{"compound": "adsorbate-free Ir(111)", "system": "N atom (in CH3N; bonded to C, and to 3 Ir of the surface) of the adsorbed product of the step NMe2* → NMe* + CH3* (earlier: NMe2 is adsorbed alone), adsorption density 0.98 nm⁻²", "method": "r²SCAN+rVV10", "remark": "the product may have lower forms", "bond length N-C [Å]": 1.45, "shortest bond length N-Ir (to the surface) [Å]": 2.01, "longest bond length N-Ir (to the surface) [Å]": 2.02, "height above the adsorbate-free surface's top heavy atom [Å]": 1.3}
{"compound": "bare TiN(100)", "system": "N atom (bonded to 3 C, and to Ti of the surface) of intact adsorbed NEt3, coverage 0.86 per nm²", "method": "r²SCAN+rVV10", "bond length N-C [Å]": 1.48, "bond length N-Ti (to the surface) [Å]": 2.61, "height above the adsorbate-free surface's top heavy atom [Å]": 2.6}